Simulation summary

r²SCAN gives Ti6Ca2O11N2 (space group Cm) a pressure derivative of the band gap of 7.8 meV/GPa, a theoretical V(dE_g/dV) of -1.00 eV, a theoretical a_V (lowest direct gap) of -0.56 eV and a bulk modulus B of 129 GPa. r²SCAN predicts that LaSbF8 (space group P21/m) has a pressure derivative of the band gap of 4.3 meV/GPa, a theoretical V(dE_g/dV) of -0.13 eV, a theoretical a_V (lowest direct gap) of -0.13 eV and a bulk modulus B of 30.4 GPa. r²SCAN predicts that CaSnF6 (space group R-3) has a pressure derivative of the band gap of 109 meV/GPa, a theoretical V(dE_g/dV) of -0.42 eV, a theoretical a_V (lowest direct gap) of -0.42 eV and a bulk modulus B of 3.8 GPa. r2SCAN+rVV10 predicts that SrCs6Br8 (space group R-3) has a pressure derivative of the band gap of 123 meV/GPa, a theoretical V(dE_g/dV) of -1.86 eV, a theoretical a_V (lowest direct gap) of -2.06 eV and a bulk modulus B of 15.1 GPa.